GGA-PBEsol predicts that hexagonal ScZrN2 (P63/mmc, No. 194) (wavelength: 633, thickness: 10) has a polarization-dependent reflectance difference (633 nm) of 0 points. evGW0 gives orthorhombic CdP2 (Pna21, No. 33) a computed band gap of 2.2 eV. Measurements on CdP2 (phase not stated) find a band gap of 1.93 eV (approximate).